{"formula": "Li4Sr3Sb4", "sg": "Immm", "case": "r2SCAN-relaxed structure, a < b < c", "xc": "HSE", "remark": "without dispersion, so weakly bound layers or chains may lie too far apart; its Fermi surface is small, so slight doping could change this greatly", "a-axis ρ₀λ figure of merit in the constant-mean-free-path approximation [×10⁻¹⁶ Ω m²]": 449, "ρλ along the b axis at constant λ [×10⁻¹⁶ Ω m²]": 187, "ρ₀λ product along c (constant mean free path approximation) [×10⁻¹⁶ Ω m²]": 1680, "constant-mean-free-path ρλ (harmonic mean over the three principal axes) [×10⁻¹⁶ Ω m²]": 368}
{"formula": "wurtzite-type AlN with zinc substituted on 16.7% and titanium on 16.7% of the cation sites", "case": "(0001) film, equibiaxial strain -1%, one SQS realization (Al32Zn8Ti8N48), single polarization domain", "xc": "GGA-PBEsol", "remark": "not checked against measurements", "elastic modulus C11 [GPa]": 330, "elastic modulus C12 [GPa]": 150, "elastic modulus C13 [GPa]": 124, "elastic modulus C33 [GPa]": 303, "elastic modulus C44 [GPa]": 84}
{"formula": "CH2NH2(ads) → CH2(ads) + NH2(ads) on Al3Ti(110) with Al termination", "xc": "RPBE//rev-vdW-DF2", "activation energy from the adsorbed reactant [eV]": 1.46}
{"formula": "aqueous [Ti(C5H8NO2)(OH)3(H2O)]", "case": "octahedral, singlet, ligand bound by 1 amine N and 1 carboxyl O; ligand, in any protonation state: L-prolinate", "xc": "B3LYP-D4/C-PCM with 12 explicit outer waters", "average Ti–O bond distance for coordinated carboxy groups [Å]": 2.048, "average distance from titanium to the coordinated amino nitrogen [Å]": 2.265, "⟨r(Ti–OOH)⟩ [Å]": 1.848, "mean Ti–O(water) bond distance [Å]": 2.184, "number of H-bonds donated by the solute to the outer waters": 4, "number of hydrogen bonds accepted from outer-sphere water molecules": 6}
{"formula": "wurtzite-type AlN with magnesium substituted on 16.7% and titanium on 16.7% of the cation sites", "case": "(0001) film, equibiaxial strain -3%, one SQS realization (Al32Mg8Ti8N48), single polarization domain", "xc": "r²SCAN+rVV10", "remark": "not checked against measurements", "elastic modulus C11 [GPa]": 372, "elastic modulus C12 [GPa]": 171, "elastic modulus C13 [GPa]": 126, "elastic modulus C33 [GPa]": 348, "elastic modulus C44 [GPa]": 85}
{"formula": "Si0.5Ge0.5(100)-(2×1), with one Cl on each dimer atom versus amorphous SiO2 with 4.1 OH per nm²", "case": "initial uptake of SiH4 with no inhibitor, precursor at 10 Pa", "xc": "transition-state theory on HSE06-D3(BJ)//r²SCAN+rVV10 (no better than guessing on published processes)", "remark": "r2SCAN+rVV10 missed its lab check on sticking probabilities; first steps on ideal surfaces, not a film's selectivity; one patch of a glass that a learned potential made; the limits are for a further step that takes 1 s or no time; the slab has a lower form; this approach missed its lab check on selectivity", "lower-bound Δlog₁₀(uptake rate) at 400 °C (Cl-terminated SiGe minus SiO2)": -6.6, "lower-bound Δlog₁₀(uptake rate) at 500 °C (Cl-terminated SiGe minus SiO2)": -7.4, "lower-bound Δlog₁₀(uptake rate) at 600 °C (Cl-terminated SiGe minus SiO2)": -8.1, "high end of the range of log10 uptake rate ratios for Cl-capped SiGe over SiO2 at 400 °C": 0.9, "high end of the range of log10 uptake rate ratios for Cl-capped SiGe over SiO2 at 500 °C": 0.9, "high end of the range of log10 uptake rate ratios for Cl-capped SiGe over SiO2 at 600 °C": 0.9}
{"formula": "the gas-phase dissociative electron attachment e⁻ + SnCl3(NEt2) → SnCl3 + NEt2⁻", "xc": "PBE0-D3(BJ)//ωB97X-D3(BJ)", "remark": "not checked against measurements", "thermochemical onset at 0 K [eV]": 1.79}
{"formula": "hydrogen-terminated Si0.5Ge0.5(100) (2×1 reconstruction, one hydrogen atom at each end of every dimer)", "case": "band of the skeletal bend at Mo bonded to Cl, two O and Si (mixed with the Mo-Cl stretch of Cl bonded to Mo; one mode per cell) at the reacting site after the step Si-H* + MoO2Cl2 → Si-MoO2Cl* + HCl, lateral cell size 1.2 nm²", "xc": "GGA-PBEsol", "remark": "not checked against measurements; one random arrangement of the alloy; the product may have lower forms", "per-cell infrared absorption intensity for light polarized normal to the surface [km/mol]": 0.0}
{"formula": "Ge in place of one Si atom 1.5 Å below the Si-terminated CoSi2(111) surface", "xc": "BEEF-vdW on rescaled rev-vdW-DF2 geometries", "remark": "the same calculation in rev-vdW-DF2 missed its lab check on pure metals; the thin clean slab is slightly more stable with its upper planes slid", "Ge_Si defect formation energy with chemical potentials from solid Ge and solid Si [eV]": 0.77, "energy of segregation from the corresponding site 6.1 Å deep to this site (negative if favorable) [eV]": 0.02}
{"formula": "gaseous Si(CH2tBu)Cl3", "case": "name: trichloro(neopentyl)silane", "xc": "binary-encounter-Bethe (BEB) theory on Hartree-Fock orbitals with an ωB97M-V threshold", "remark": "not checked against measurements", "total electron-impact ionization cross section at 100 eV [Å²]": 23.3, "total electron-impact ionization cross section at 200 eV [Å²]": 18.3, "total electron-impact ionization cross section at 500 eV [Å²]": 10.6, "total electron-impact ionization cross section at 1000 eV [Å²]": 6.40}
{"formula": "NH3 adsorbed on amorphous Si3N4 with 4.3 NH2 and 4.3 NH per nm²", "case": "coverage 0.86 per nm², intact", "xc": "r²SCAN+rVV10", "remark": "one small patch, and a learned potential made the glass; the surface is metastable, as it has a lower form", "shortest bond from adsorbate N to surface Si [Å]": 2.05, "shortest hydrogen-to-acceptor distance, N-H···N, with the H from the adsorbate [Å]": 2.02, "largest change in N–H bond distance upon adsorption [Å]": 0.012}
{"formula": "free-standing (111) slab of polar orthorhombic (Pca21) HfO2 with 2 cation layers", "case": "polar direction [001], 1×2 periodicity, 1 O²⁻ relocated per 90 Å² cell (negative face → positive face, by as-cleaved polarity)", "xc": "LDA on r²SCAN+rVV10 geometries", "remark": "not checked against measurements", "energy of the parent bulk crystal relative to the bulk monoclinic (P21/c) phase [meV per cation]": 48.6}
{"formula": "CuAu-ordered Ga0.5Al0.5As", "sg": "P-4m2", "case": "W_Ga, ordered alloy", "xc": "DD-RSH-CAM", "shortest W–As bond length, q = +1 [Å]": 2.46, "W displacement from the ideal lattice site, charge state +1 [Å]": 0.02, "shortest W–As bond length, q = 0 [Å]": 2.44, "W displacement from the ideal lattice site, charge state 0 [Å]": 0.03, "shortest W–As bond length, q = -1 [Å]": 2.43, "W displacement from the ideal lattice site, charge state -1 [Å]": 0.02}
{"formula": "initially bare Au(100), after adsorbing 8.9 Br per nm²", "case": "1.34 nm² cell", "xc": "r²SCAN+rVV10", "remark": "a rebuilt layer, which a real surface needn't reach; from a provisional projection", "mean Au–Au back-bond ICOHP before modification (intact bonds, lifted surface Au bonded to 2 added Br) [eV]": -0.83, "ICOHP averaged over the remaining back bonds to Au after the modification step, for a lifted surface Au bonded to 2 of the added Br atoms [eV]": -1.17}
{"formula": "O interstitial in amorphous In-Ga-Zn-O (In:Ga:Zn = 1:4:1)", "case": "at a site where it rests at charge 0 as a peroxide ion, with O bonded to Ga at 1.92 Å, Ga at 1.95 Å, and O bonded to Ga at 2.03 Å, Zn at 2.06 Å, Fermi level at the conduction band minimum, against ½O2", "xc": "r²SCAN", "remark": "a learned potential made the glass; not checked against measurements, and a related check on crystals missed; one site in one model", "energy of formation for charge state 0 [eV]": 0.59, "energy of formation for charge state -2 [eV]": -0.98}
{"formula": "amorphous ternary oxide containing gallium and zinc in a mole ratio of 1 to 2", "case": "O atom (bonded to 4 Zn; 3.58 Å from the defect) at an O vacancy (charge 0; the missing O was bonded to 2 Ga and 1 Zn; nearest metals Ga at 1.6 Å, Ga at 1.6 Å, Zn at 2.9 Å, Zn at 3.4 Å and Zn at 3.4 Å)", "xc": "r²SCAN", "remark": "such values missed their lab check; a learned potential made the glass; includes a lasting rearrangement of the glass", "NQCC C_Q for ¹⁷O [MHz]": -1.83, "ηQ": 0.52}